Tl3InSn3S8 (R-3m) was studied in r2SCAN+rVV10, where its mean Bader charge (Tl) equals 0.59 e, its mean Bader charge (In) equals 1.44 e, its mean Bader charge (Sn) equals 1.46 e and its mean Bader charge (S) equals -0.95 e.